First-principles data

Within DFT-r2SCAN, Cd2MgHg2ZnS6 (space group Cm) (-1% biaxial strain in the (001) plane) is found to have a lowest optical phonon at the zone centre (negative if imaginary) of 21.09 cm⁻¹.
Within DFT-r2SCAN, AgPbBr₃ (space group Pm) (under biaxial strain of +2.4% in the (001) plane) is found to have a lowest optical phonon at the zone centre (negative if imaginary) of 19.52 cm⁻¹, a mean electronic relative permittivity of 3.976 and a long-wavelength refractive index (mean over directions) of 1.994.
HfAuLi₂ (space group F4̄3m) was studied in DFT-HSE06, where its lowest optical phonon at the zone centre (negative if imaginary) equals 115.5 cm⁻¹.
Within HISS, 3R-CuInO₂ (shear strain of +2.4% between the [112̄0] and [11̄00] directions) is found to have a lowest optical phonon at the zone centre (negative if imaginary) of 128.2 cm⁻¹.